Simulation summary

formula, method, remark, result
"isolated Re atom on defective free-standing ML 1T-PtSe2 (one V_Se, upper Se sublayer)", rev-vdW-DF2 on r²SCAN+rVV10 geometries, the same calculation in r2SCAN+rVV10 missed its lab check; a second code binds it more weakly, "energy at the penetration transition state, referenced to the free atom -3.46 eV"
one Fe atom on a free-standing graphene monolayer with a divacancy and 4 substitutional O at its rim, r²SCAN+rVV10, this method missed its lab check; a lower path may be missing, "energy at the penetration transition state, referenced to the free atom -0.41 eV; formation energy of the pass-through transition state, referenced to bulk Fe 4.48 eV; energy change from an adatom on the pristine sheet to the transition state for crossing the sheet 0.26 eV"
single K adatom on suspended graphene containing a divacancy with its 4 edge atoms alternately replaced by N and O, HSE06+rVV10 on r²SCAN+rVV10 geometries, the same calculation in r2SCAN+rVV10 missed its lab check; the top is a crossing of two electronic states, "energy at the penetration transition state, referenced to the free atom 1.54 eV; energy change from an adatom on the pristine sheet to the transition state for crossing the sheet 2.87 eV"
"one Al atom on free-standing monolayer h-BN with a single B vacancy, at 2% biaxial tension", RPBE on r²SCAN+rVV10 geometries, the same calculation in r2SCAN+rVV10 missed its lab check; the saddle is unconfirmed, "energy at the penetration transition state, referenced to the free atom -10.19 eV; energy change from an adatom on the pristine sheet to the transition state for crossing the sheet -10.22 eV"
single W atom on freestanding pristine monolayer GaSe, HSE06+rVV10 on r²SCAN+rVV10 geometries, the same calculation in r2SCAN+rVV10 missed its lab check; the top is a crossing of two electronic states, "energy at the penetration transition state, referenced to the free atom -0.67 eV"
"1H-NbS2 monolayer, free-standing, with one top-side S point vacancy and one Ga atom", rev-vdW-DF2, the same calculation in r2SCAN+rVV10 missed its lab check, "energy at the penetration transition state, referenced to the free atom 0.35 eV; formation energy of the pass-through transition state, referenced to bulk Ga 3.02 eV; energy change from an adatom on the pristine sheet to the transition state for crossing the sheet 3.78 eV"
Mo adatom on free-standing O-doped 1H-WS2 monolayer (one upper-face S replaced by O), HSE06+rVV10 on r²SCAN+rVV10 geometries, the same calculation in r2SCAN+rVV10 missed its lab check, "energy at the penetration transition state, referenced to the free atom 2.10 eV; energy change from an adatom on the pristine sheet to the transition state for crossing the sheet 2.89 eV"
one niobium atom on free-standing graphene with a six-atom hole (one ring) whose 6 rim atoms each carry one fluorine atom, RPBE on r²SCAN+rVV10 geometries, the same calculation in r2SCAN+rVV10 missed its lab check, "energy at the penetration transition state, referenced to the free atom -0.72 eV; energy change from an adatom on the pristine sheet to the transition state for crossing the sheet 0.00 eV"
single Cs atom on freestanding pristine monolayer 1T-ZrS2, r²SCAN+rVV10, this method missed its lab check; may not be converged, "energy at the penetration transition state, referenced to the free atom 4.64 eV; formation energy of the pass-through transition state, referenced to bulk Cs 5.42 eV"
one Y atom on free-standing pristine monolayer 1T-PtSe2, RPBE on r²SCAN+rVV10 geometries, the same calculation in r2SCAN+rVV10 missed its lab check; may not be converged, "energy at the penetration transition state, referenced to the free atom -3.17 eV"
"1H-WS2 monolayer, free-standing, with one top-side S point vacancy and one Li atom", HSE06+rVV10 on r²SCAN+rVV10 geometries, the same calculation in r2SCAN+rVV10 missed its lab check; the path crosses beside the opening, "energy at the penetration transition state, referenced to the free atom 2.83 eV; energy change from an adatom on the pristine sheet to the transition state for crossing the sheet 4.25 eV"
single Mo atom on freestanding pristine monolayer GaSe, r²SCAN+rVV10, this method missed its lab check; the top is a crossing of two electronic states, "energy at the penetration transition state, referenced to the free atom -0.22 eV; formation energy of the pass-through transition state, referenced to bulk Mo 5.77 eV"
Re adatom on free-standing 1L 1H-TaS2 with one V_Ta point defect, RPBE on rev-vdW-DF2 geometries, the same calculation in r2SCAN+rVV10 missed its lab check; the top is a crossing of two electronic states; a second code binds it more weakly, "energy at the penetration transition state, referenced to the free atom -5.91 eV"
H/h-BN (one atom on a pristine free-standing monolayer), HSE06-D3(BJ) on r²SCAN+rVV10 geometries, "r2SCAN+rVV10 missed the one such barrier measured; bonds of the sheet break open; partly strain, at r2SCAN+rVV10's lattice constant", ETS for permeation (relative to the free atom) 3.18 eV; energy relative to ½ H2 (at the transition state for passing through) 5.44 eV
single oxygen atom on an unsupported h-BN monolayer missing one boron atom, RPBE-D3(0) on r²SCAN+rVV10 geometries, "r2SCAN+rVV10 missed the one such barrier measured; a lower path may be missing; partly strain, at r2SCAN+rVV10's lattice constant", ETS for permeation (relative to the free atom) -4.67 eV; energy relative to ½ O2 (at the transition state for passing through) -1.79 eV; energy relative to an adatom on the pristine sheet (at the transition state for passing through) -3.06 eV
Na adatom on a free-standing 1H-NbS2 monolayer with a V_S2 column vacancy (top and bottom S of the same column missing), RPBE on rev-vdW-DF2 geometries, the same calculation in r2SCAN+rVV10 missed its lab check, "energy at the penetration transition state, referenced to the free atom 0.36 eV; energy change from an adatom on the pristine sheet to the transition state for crossing the sheet 3.22 eV"